Q: What does DFT (LDA) give for tetragonal GePb2Se4Sn (#123) (remark: doubtful: the cell and its end members may not have kept one structure)?
A: The ΔE_mix vs. Pm-3m SnPb3Se4 and Pm-3m SnGe3Se4 is 35.63 meV atom⁻¹.